Simulation summary

compound & space group & functional & high-frequency dielectric constant ε$_∞$ & ionic dielectric constant & optical refractive index & linear birefringence & normal-incidence reflectivity from ε$_∞$ & electronic polarisability [Å³ per formula unit] \\
\hline
orthorhombic SbOF & #61 & r2SCAN and r2SCAN+rVV10 & 3.75 & 9.77 & 1.94 & 0.122 & 0.102 & 5.52 \\